crystal	space group	system	theory	remark	result
MnSe(10$\bar{1}$0)	P6$_{3}$mc	-	r2SCAN	-	ionization potential 5.6 eV
GaAl$_{2}$P$_{3}$	P3m1	-	r²SCAN+rVV10	-	volume 20 Å³/atom
KCo$_{2}$P$_{2}$	I4/mmm	-	r2SCAN	-	formation energy -0.6 eV/atom
HfMoC$_{2}$(10$\bar{1}$3)	P6$_{3}$/mmc	-	r2SCAN	-	work function 3.6 eV
tarbuttite (Zn$_{2}$(PO$_{4}$)(OH))	-	-	r2SCAN	-	lattice thermal conductivity in its best direction at 300 K by the Boltzmann equation in r2SCAN 4.41 W/(m K)
NaWO3	Pm-3m	-	r2SCAN	-	calculated band gap 0.0 eV
Mn$_{2}$Ge	Fmmm	-	r2SCAN	-	magnetic moment 0.0 μB/atom
La$_{3}$Pd$_{7}$Ge$_{4}$	C2/m	-	r2SCAN	-	magnetic moment 0.0 μB/atom
Ho$_{3}$As$_{2}$S	Immm	-	r2SCAN	-	density 8.18 g/cm³; energy above competing phases -6 meV/atom; states at Fermi level 0.24 per eV per atom
Mn$_{3}$Fe	P4/mmm	-	r2SCAN	-	density 7.00 g/cm³; energy above competing phases 49 meV/atom; cohesive energy 3.54 eV/atom; states at Fermi level 0.44 per eV per atom
Pr$_{2}$Au$_{3}$In$_{5}$	Cmc2$_{1}$	-	r2SCAN	4f levels left out	calculated band gap 0.0 eV
Fe$_{3}$Co$_{3}$Si$_{2}$	R3m	-	r2SCAN	-	least plasma energy over polarisations 4.84 eV; ratio of the second-greatest to the greatest of the three principal plasma energies 1; share of sunlight that a flat surface absorbs 43 %; transmittance of daylight through a film 10 nm thick 14 %; plasmonic quality −ε1/ε2 at 633 nm 0.00; reflectance at 633 nm 54 %
MoB	I4$_{1}$/amd	-	r2SCAN	-	magnetic moment 0.0 μB/atom
Ga$_{4}$SnO$_{8}$	C2/m	-	r2SCAN	-	calculated least direct gap 2.94 eV
HoCd$_{3}$Pb(001)	Imma	-	r2SCAN	-	work function 3.9 eV
NaAg3O2	Ibam	-	r²SCAN, harmonic	-	root-mean-square displacement of Ag along one axis at 298 K by r2SCAN 0.1322 Å
Y2BeO4	Pnma	-	r2SCAN	-	density 4.58 g/cm³; energy above competing phases 29 meV/atom; cohesive energy 6.93 eV/atom
wolframite-type ScNbO4	P2/c	-	HSE06	-	volume 12 Å³/atom
SrGe4O9	P321	-	HSE06	-	calculated least direct gap 5.21 eV
LiNb$_{2}$O$_{5}$(001)	P1	-	r2SCAN	-	surface energy 1.0 J/m2
Cu$_{2}$ZnSiTeS$_{3}$	P1	-	r²SCAN+rVV10	-	shear modulus 34 GPa; Young's modulus 90 GPa
yavapaiite-type SrGe(PO$_{4}$)$_{2}$	C2/m	-	r2SCAN	-	electron effective mass 0.66 m_e
AgHg$_{2}$InTe$_{4}$	I$\bar{4}$2m	-	Boltzmann equation in r²SCAN+rVV10	without scattering by electrons	ratio of the best direction's lattice thermal conductivity to the worst's at 300 K by the Boltzmann equation in r2SCAN 1.22; lattice thermal conductivity in its worst direction at 300 K by the Boltzmann equation in r2SCAN 0.56 W/(m K); mean lattice thermal conductivity at 300 K by the Boltzmann equation in r2SCAN 0.64 W/(m K)
AgCuHgSiS$_{4}$	I$\bar{4}$	-	r2SCAN	-	lattice thermal conductivity along a at 300 K by the Boltzmann equation in r2SCAN 0.91 W/(m K); lattice thermal conductivity along b at 300 K by the Boltzmann equation in r2SCAN 0.91 W/(m K); lattice thermal conductivity along c at 300 K by the Boltzmann equation in r2SCAN 0.52 W/(m K); free path beyond which half of the heat is carried at 300 K by the Boltzmann equation in r2SCAN 17.2 nm; mean lattice thermal conductivity with one isotope of each element at 300 K by the Boltzmann equation in r2SCAN 0.78 W/(m K); share of the heat-carrying phonons' scattering that is by four-phonon collisions at 300 K by the Boltzmann equation in r2SCAN 29.5 %
MnFeAl$_{4}$	P4/mmm	-	r²SCAN+rVV10	-	density 4.58 g/cm³; energy above competing phases 36 meV/atom; cohesive energy 4.13 eV/atom; states at Fermi level 0.21 per eV per atom
PbTaSe$_{2}$	P$\bar{6}$m2	-	r²SCAN, from the Fermi surface	-	mean plasma frequency 4.04 eV
Ca$_{2}$PdO$_{4}$	I4/mmm	-	r2SCAN	-	formation energy -2.0 eV/atom
ordered YSe$_{0.2}$S$_{0.8}$	I4/m	-	r2SCAN	-	formation energy -2.2 eV/atom
Cu$_{2}$ZnGeSeS$_{3}$	Cm	-	HSE06	-	calculated band gap 1.5 eV
Cd$_{3}$MnTe$_{4}$	Pmm2	-	r2SCAN	without scattering by spins	lattice thermal conductivity along a at 300 K by the Boltzmann equation in r2SCAN 5.14 W/(m K); lattice thermal conductivity along b at 300 K by the Boltzmann equation in r2SCAN 4.56 W/(m K); lattice thermal conductivity along c at 300 K by the Boltzmann equation in r2SCAN 4.68 W/(m K); mean lattice thermal conductivity with one isotope of each element at 300 K by the Boltzmann equation in r2SCAN 4.85 W/(m K); lattice thermal conductivity in its best direction at 300 K by the Boltzmann equation in r2SCAN 5.14 W/(m K)
BaHg$_{2}$Sn$_{2}$	P4/nmm	spin-orbit: if heavy	the Boltzmann equation for a metal (on r²SCAN's electron-phonon coupling, with PBEsol's spin-orbit correction)	-	phonon-limited resistivity at 300 K in r2SCAN, with any correction for spin-orbit coupling 62.11 μΩ cm; phonon-limited resistivity at 300 K along the best direction 47.93 μΩ cm; ratio of the highest to the lowest resistivity by direction 3.18; mean free path of electrons at 300 K in r2SCAN, with any correction for spin-orbit coupling 4.6 nm; Drude lifetime of the electrons at 300 K in r2SCAN, with any correction for spin-orbit coupling 5.4 fs; resistivity at 300 K of a square wire 8 nm wide in r2SCAN, with any correction for spin-orbit coupling 74.0 μΩ cm
CaLaMgTaO6	P21	temperature: 300	r2SCAN	-	lattice thermal conductivity in its best direction at 300 K by the Boltzmann equation in r2SCAN 3.83 W/(m K); mean lattice thermal conductivity with one isotope of each element at 300 K by the Boltzmann equation in r2SCAN 3.58 W/(m K); share of the heat-carrying phonons' scattering that is by four-phonon collisions at 300 K by the Boltzmann equation in r2SCAN 5.6 %; free path beyond which half of the heat is carried at 300 K by the Boltzmann equation in r2SCAN 52.3 nm; lattice thermal conductivity along a at 300 K by the Boltzmann equation in r2SCAN 3.81 W/(m K); lattice thermal conductivity along b at 300 K by the Boltzmann equation in r2SCAN 3.45 W/(m K)